{"compound": "amorphous InGaZnO4 (cooled at 270 K/ps)", "system": "In atom (neighbours O at 2.12, 2.17, 2.38, 2.42 and 2.47 Å; nearest metal Ga at 3.01 Å; 2.26 Å from the defect) with the most spin in its sphere at an O vacancy holding one H (charge 0; as H on metal; the missing O was bonded to 2 In, 1 Ga and 1 Zn; nearest metals In at 2.1 Å, Zn at 2.2 Å, In at 2.3 Å, Ga at 3.2 Å and Ga at 3.4 Å)", "method": "LAK on r2SCAN geometries", "remark": "not checked against measurements; a learned potential made the glass; it may ionize in a larger cell; the isotropic part lacks core polarization; this form is never the stable one in HSE06", "isotropic hyperfine constant A_iso of ¹¹⁵In [MHz]": 7052, "smallest-magnitude principal value of the ¹¹⁵In hyperfine tensor [MHz]": 6978, "¹¹⁵In A-tensor principal value (middle by absolute value) [MHz]": 6984, "largest-magnitude eigenvalue of the In-115 hyperfine matrix [MHz]": 7194}